DFT results

Task: estimate the DFT (r2SCAN) result for KNpB₁₂ (Fm3̄m).
Answer: Fermi-level density of states g(EF) in the presence of SOC 0.04 per eV per atom

Q: What does DFT (r2SCAN) give for La5In2Sn (I4/mcm)?
A: The elastic stiffness constant C11 is 84.9 GPa, the elastic stiffness constant C12 is 22.6 GPa, the elastic stiffness constant C13 is 34.7 GPa, the elastic stiffness constant C33 is 41.3 GPa, the elastic stiffness constant C44 is 25.6 GPa and the elastic stiffness constant C66 is 27.1 GPa.

Task: estimate the hybrid DFT (HSE06) result for Ba₃ScGa₂O₈ (C2/m).
Answer: computed energy band gap 2.3 eV

Task: estimate the DFT (r2SCAN) result for Ba₂RhPtZn₆ (Fm3̄m).
Answer: D_calc 6.92 g cm⁻³

Measurements on BeS (F-43m) find a cohesive energy of 200 kcal/mol (four-coordinate structure). Measurements on BeS (cubic, F-43m) find a density of 2.36 g/cm³ (298 K).
Task: estimate the DFT (r2SCAN) result for BeS (P42/mnm).
Answer: E_hull 59 meV atom⁻¹, E_coh per atom 4.54 eV atom⁻¹ and D_calc 2.26 g cm⁻³

Task: estimate the r2SCAN+rVV10 result for Nb₃TeCl₇ (P3̄m1).
Answer: energy separation ΔE to the next valence band 0.00 eV

Task: estimate the DFT (r2SCAN) result for VWCo₆ (P6̄m2).
Answer: intensity reflection coefficient at 450 nm 68 %, intensity reflection coefficient at 550 nm 69 %, intensity reflection coefficient at 633 nm 67 % and intensity reflection coefficient at 650 nm 67 %

Task: estimate the DFT (r2SCAN) result for AgZn₃Ga₁₂ (C2/m) (remark: elastically unstable).
Answer: elastic stiffness constant C44 21.1 GPa, elastic stiffness constant C55 24.3 GPa, elastic stiffness constant C66 -1.3 GPa, elastic stiffness constant C15 -0.2 GPa, elastic stiffness constant C25 -0.1 GPa and elastic stiffness constant C35 -0.7 GPa

Task: estimate the DFT (r2SCAN) result for BaLaAlO₄ (P2₁2₁2₁).
Answer: EFG Vzz (Ba) -9.94 ×10²¹ V/m², asymmetry parameter of the electric field gradient at Ba 0.71, magnitude of the Ba quadrupole coupling constant 56.7 MHz, highest pure quadrupole resonance frequency of barium 30.6 MHz, EFG Vzz (La) 11.3 ×10²¹ V/m² and asymmetry parameter of the electric field gradient at La 0.44

Q: What does DFT (r2SCAN) give for La₂AuZn₂ (C2/m)?
A: The real dielectric function ε1(633 nm) is -8.8 and the absorptive part ε2 of the complex permittivity for 633 nm light is 16.

Task: estimate the DFT (r2SCAN) result for LaYFe₂Ge₄ (Pm).
Answer: maximum local spin magnetic moment μ_spin within a sphere 2.09 μB

Task: estimate the DFT (r2SCAN) result for Y₂MgGa₂ (P4/mbm).
Answer: absorption cross section per unit volume of a small sphere in water from 400 to 700 nm 19 μm²/μm³ and absorption cross section per unit volume of a small sphere in water from 700 to 1350 nm 9.3 μm²/μm³